First-principles data

Compound  Symmetry  System  Theory  Remark  Result
monoclinic NbW3S4Se4  Pm, No. 6  neutral sulfur antisite on the tungsten site (S_W) (site 1 of 3), 24-site supercell  DFT (LDA)  -  density of states within about 0.4 eV of the Fermi level 0.388 states/eV per atom
BaCa2S3  P-3m1  Br substituting for S (next to 6 Ca), 1 in 12  DFT-PBEsol  -  lattice constant a 4.144 Å; lattice constant c 10.31 Å; mean distance from the doped site to its 6 nearest neighbours 3.015 Å; change in volume per atom 0.464 %
ε-InSe  -  nanosheet, thickness of 3 layers  HSE06@PBE  -  ionization energy 5.81 eV
(110) orthorhombic Co-Pd compound CoPd surface  Pmmm, No. 47  4.2 Å thick  optB88-vdW  doubtful: it includes the strain energy of another functional's geometry  surface energy 1.81 J/m²
tetragonal Si2GeC  P-4m2, No. 115  -  DFT-PBEsol  -  density 3.891 g/cm³; mean distance to the nearest neighbour 2.066 Å; mean distance from C to its 4 nearest neighbours 1.981 Å; mean distance from Ge to its 4 nearest neighbours 2.320 Å
trigonal Cd5HgS3Te3  P3m1, No. 156  phosphorus at the tellurium position (P_Te) (site 2 of 3), sublattice concentration 1/9  DFT-r2SCAN  -  lattice constant a 4.357 Å; lattice constant c 21.64 Å; mean distance from the doped site to its 4 nearest neighbours 2.490 Å; change in volume per atom -2.105 %
trigonal indium aluminum nitride (InAlN2)  P3m1, No. 156  (11-20) surface, 5.0 Å thick  HSE06@PBE  -  ionization energy 5.97 eV
tetragonal potassium calcium phosphide (K5Ca2P3)  I4/mmm, No. 139  -  PBEsol+D3(BJ)  doubtful: it includes the strain energy of another functional's geometry  formation energy -0.56 eV per atom